Simulation summary

formula, space group, case, method, result, experiment
V11Ru, C2/m, "Ti substituting for V (site 1 of 5), 1 in 22", DFT-PBEsol, "unit-cell parameter a 7.290 Å; lattice constant b 12.48 Å; c lattice constant 4.216 Å; doped-site bond distance d_avg, averaged over the 8 nearest neighbours 2.612 Å; volumetric strain based on volume per atom 0.954 %", -
C3Ga2Zr5, C2/m, -, DFT-r2SCAN, unit-cell parameter a 5.786 Å; lattice constant b 3.340 Å; c lattice constant 16.92 Å, -
Zr6CoSi2, P31m, "Pt substituting for Co, 1 in 6", DFT-r2SCAN, "unit-cell parameter a 7.517 Å; c lattice constant 3.556 Å; doped-site bond distance d_avg, averaged over the 6 nearest neighbours 2.702 Å; volumetric strain based on volume per atom 0.739 %", -
tetragonal barium titanate, P4mm, -, DFT-HSE06, unit-cell parameter a 3.957 Å; c lattice constant 4.109 Å, "a = 3.995, c = 4.034 Å (tetragonal, 298 K)"
C5Ta4Ti, Immm, -, DFT-r2SCAN, unit-cell parameter a 3.149 Å; lattice constant b 4.433 Å; c lattice constant 15.72 Å; mass density 12.59 g/cc; mean distance to the closest neighbouring atom 2.210 Å; shortest interatomic distance 2.204 Å, -
SrCuSeF, P4/nmm, "Na substituting for Sr, 25% Na", DFT-r2SCAN, "unit-cell parameter a 4.011 Å; c lattice constant 9.004 Å; doped-site bond distance d_avg, averaged over the 4 nearest neighbours 2.308 Å; volumetric strain based on volume per atom -0.154 %", -
Ca3In12Sn, P4/mmm, "magnesium-for-indium substitution (site 3 of 5), 1 in 24", DFT-r2SCAN, "unit-cell parameter a 4.675 Å; c lattice constant 18.99 Å; doped-site bond distance d_avg, averaged over the 12 nearest neighbours 3.271 Å; volumetric strain based on volume per atom -0.426 %", -
Co4GaLa, P-6m2, "cadmium-for-gallium substitution, 1 in 6", DFT-PBEsol, "unit-cell parameter a 5.130 Å; c lattice constant 3.840 Å; doped-site bond distance d_avg, averaged over the 6 nearest neighbours 2.546 Å; volumetric strain based on volume per atom 1.385 %", -